Simulation summary

- Ag5HgSn2 in Pm, indium incorporated on the tin sublattice (InSn) (site 1 of 2), 1 in 8: DFT-LDA density of states within about 0.4 eV of the Fermi level 0.262 states/eV per atom
- ordered InSe0.75S0.25 in P3m1, neutral sulfur-on-selenium antisite defect (SSe) (site 2 of 3), 32-atom cell: PBE+D3(BJ) calculated widest gap near the Fermi level 0.439 eV, calculated gap between filled and empty levels 0.439 eV
- PtTe in R-3m, neutral Pt interstitial, 28-atom cell: DFT (PBEsol) density of states within about 0.4 eV of the Fermi level 0.446 states/eV per atom
- ordered PdSbTe0.5Se0.5 in P21: r2SCAN meta-GGA density 7.992 g/cm³, mean distance to the nearest neighbour 2.676 Å, lattice constant a 6.503 Å, lattice constant b 6.511 Å, lattice constant c 6.507 Å, β of the conventional cell 90.03 °
- sodium sulfide (Na2S) in Fm-3m, (110) surface plane, 15.8 Å film: DFT-LDA ionization energy 4.83 eV
- WC-type niobium nitride(11-20) slab, 8.9 Å film: DFT (PBE) mean distance to the nearest neighbour 2.159 Å, distance between the film's outermost nuclei 7.213 Å, shortest distance between two atoms 2.057 Å
- TiVMo2O8 in P-1: RPBE density of states within about 0.4 eV of the Fermi level 0.596 states/eV per atom, spin polarisation near the Fermi level 5.19 %, largest spin moment on one atom 0.951 μB
- ordered In0.8Al0.2P in Cm, germanium incorporated on the phosphorus sublattice (GeP) (site 1 of 5), 1 in 15: DFT (PBE) lattice constant a 7.180 Å, lattice constant b 4.149 Å, lattice constant c 17.18 Å, mean distance from the doped site to its 4 nearest neighbours 2.603 Å, change in volume per atom 0.823 %
- ferrous chloride (FeCl2) in R-3m, atomically thin sheet, 3 layers: PW91 magnetic moment 1.33 μB per atom
- ordered Cs0.25Rb0.75H in Pm-3m: r2SCAN meta-GGA calculated band gap 2.87 eV
- Heusler MnCo2Si(110) slab, 7.8 Å film: revPBE (remark: doubtful: it includes the strain energy of another functional's geometry) surface energy 1.95 J/m²
- ordered WS0.5Se1.5 in P3m1, neutral interstitial lithium (Li_i), 24-atom cell, from the pure elements: rev-vdW-DF2 (remark: doubtful: it includes the strain energy of another functional's geometry) formation energy -0.04 eV